Computed values

Q: What does PBEsol give for tetragonal BaLiAgGeSe4 (space group #82) (+3% strain applied along the [001] axis)?
A: The a is 6.947 angstrom, the c lattice constant is 8.521 angstrom, the volumetric mass density is 5.174 g/cm^3, the nearest-neighbor distance averaged over all atoms is 2.547 angstrom, the minimum distance from Se to its nearest neighbors is 2.366 angstrom and the maximum distance from Se to its first-shell neighbors is 2.659 angstrom.

Task: estimate the PBEsol result for rhombohedral CuInTe2 (copper indium telluride) (space group #160) ((0001) biaxial strain, ε = -1.6%).
Answer: a 4.277 angstrom, c lattice constant 21.74 angstrom, volumetric mass density 6.271 g/cm^3, nearest-neighbor distance averaged over all atoms 2.597 angstrom, minimum distance from Te to its nearest neighbors 2.520 angstrom and maximum distance from Te to its first-shell neighbors 2.836 angstrom
In experiments on unstrained CuInTe2 (chalcopyrite, I-42d), the density is 6.1 g/cm³.

Task: estimate the PBE+D3(BJ) result for monoclinic W3MoSe4Te4 (space group #8) ((100) biaxial strain, ε = +0.8%).
Answer: a 27.15 angstrom, unit-cell parameter b 3.408 angstrom, c lattice constant 5.898 angstrom, volumetric mass density 9.178 g/cm^3, nearest-neighbor distance averaged over all atoms 2.600 angstrom and minimum distance from Mo to its nearest neighbors 2.546 angstrom

Task: estimate the PBEsol result for HfMoNbN3 (space group Imm2) (at 16 GPa).
Answer: a 3.024 angstrom, unit-cell parameter b 4.310 angstrom, c lattice constant 9.369 angstrom, volumetric mass density 11.13 g/cm^3 and nearest-neighbor distance averaged over all atoms 2.122 angstrom

Task: estimate the PBE+D3(BJ) result for Hf4S7Se (space group P3m1).
Answer: a 7.238 angstrom, c lattice constant 5.827 angstrom, volumetric mass density 6.391 g/cm^3, nearest-neighbor distance averaged over all atoms 2.547 angstrom, minimum distance from S to its nearest neighbors 2.534 angstrom and maximum distance from S to its first-shell neighbors 2.549 angstrom

Q: What does PBE give for VNbO4 (space group I-4m2) (-1.5% uniaxial strain along [001])?
A: The a is 3.900 angstrom, the c lattice constant is 9.697 angstrom, the volumetric mass density is 4.680 g/cm^3, the nearest-neighbor distance averaged over all atoms is 1.989 angstrom, the minimum distance from O to its nearest neighbors is 1.985 angstrom and the maximum distance from O to its first-shell neighbors is 2.051 angstrom.

Q: What does PBEsol give for monoclinic CaAgZn (space group #12) ((001) biaxial strain, ε = -0.75%)?
A: The a is 10.48 angstrom, the unit-cell parameter b is 4.518 angstrom, the c lattice constant is 7.214 angstrom, the volumetric mass density is 5.619 g/cm^3, the nearest-neighbor distance averaged over all atoms is 2.766 angstrom and the minimum distance from Ca to its nearest neighbors is 3.108 angstrom.

Q: What does PBE+U give for orthorhombic MgFeCr4O8 (space group #44)?
A: The a is 6.050 angstrom, the unit-cell parameter b is 6.059 angstrom and the c lattice constant is 8.389 angstrom.

Q: What does r2SCAN give for cubic KHgCl3 (space group #221) (pressure: 1 GPa)?
A: The a is 5.228 angstrom, the volumetric mass density is 4.022 g/cm^3, the nearest-neighbor distance averaged over all atoms is 2.830 angstrom, the minimum distance from Cl to its nearest neighbors is 2.614 angstrom, the maximum distance from Cl to its first-shell neighbors is 2.614 angstrom and the relative volume change is -2.689 %.

Q: What does PBEsol give for monoclinic ordered W0.5Mo0.5O3 (space group #4)?
A: The a is 3.896 angstrom, the unit-cell parameter b is 7.483 angstrom, the c lattice constant is 7.648 angstrom, the volumetric mass density is 5.596 g/cm^3, the nearest-neighbor distance averaged over all atoms is 1.770 angstrom and the ∠(a, c) of the conventional cell is 90.07 degrees.

Q: What does PBE+D3(BJ) give for trigonal ordered MoSe0.5Te1.5 (space group #156) (+2% strain applied along the [11-20] axis)?
A: The a is 3.447 angstrom, the c lattice constant is 13.40 angstrom, the volumetric mass density is 7.777 g/cm^3, the nearest-neighbor distance averaged over all atoms is 2.652 angstrom, the minimum distance from Te to its nearest neighbors is 2.701 angstrom and the maximum distance from Te to its first-shell neighbors is 2.727 angstrom.

Task: estimate the PBEsol result for trigonal Sc2AlN3 (space group #164) (+3% strain applied along the [1-100] axis).
Answer: a 3.142 angstrom, c lattice constant 7.457 angstrom, volumetric mass density 4.221 g/cm^3, nearest-neighbor distance averaged over all atoms 2.144 angstrom, minimum distance from Sc to its nearest neighbors 2.203 angstrom and maximum distance from Sc to its first-shell neighbors 2.249 angstrom